intermetallic CuBe₄ in P2₁/m / DFT (r2SCAN) / shear modulus 95 GPa / Young's modulus 232 GPa
intermetallic Cs₈AuTl₆In₅ in P6₃/m / r²SCAN+rVV10 / shear modulus 8 GPa / Young's modulus 20 GPa
calcium mercury silicide CaHgSi in F-43m / DFT (r2SCAN) / shear modulus 20 GPa / Young's modulus 55 GPa
sodium manganese oxide Na₆MnO₄ in P6₃mc / DFT (r2SCAN) / shear modulus 26 GPa / Young's modulus 68 GPa
Ca2 O12 Pb1 Ta2 Ti2 in P1 / DFT (r2SCAN) / shear modulus 81 GPa / Young's modulus 204 GPa
lithium beryllium phosphide LiBeP in P6₃mc / DFT (r2SCAN) / shear modulus 75 GPa / Young's modulus 173 GPa
Ag2 Al1 Mg4 S8 Sc1 in Cmmm / DFT (r2SCAN) / shear modulus 42 GPa / Young's modulus 108 GPa
Ga2 P1 Se1 in P6₃mc / r²SCAN+rVV10 / shear modulus 28 GPa / Young's modulus 71 GPa
B2 C1 Y1 in Pbam / DFT (r2SCAN) / shear modulus 148 GPa / Young's modulus 350 GPa
ScSiS3 in P-31m / r²SCAN+rVV10 / shear modulus 21 GPa / Young's modulus 52 GPa
sodium nickel titanium oxide Na₂NiTiO₄ in Pbcm / r²SCAN+U / shear modulus 72 GPa / Young's modulus 182 GPa
intermetallic MgHgSn in F-43m / r²SCAN+rVV10 / shear modulus 8 GPa / Young's modulus 23 GPa
Ni3 O6 Te1 in Ia-3 / DFT (r2SCAN) / shear modulus 80 GPa / Young's modulus 208 GPa
LaFe6Pt2InSb24 in R-3 / DFT (r2SCAN) / shear modulus 65 GPa / Young's modulus 160 GPa
mercury cadmium sulfide HgCdS₄ in P2₁/c / r²SCAN+rVV10 / shear modulus 18 GPa / Young's modulus 50 GPa
intermetallic ScMnFeAl in F-43m / DFT (r2SCAN) / shear modulus 78 GPa / Young's modulus 185 GPa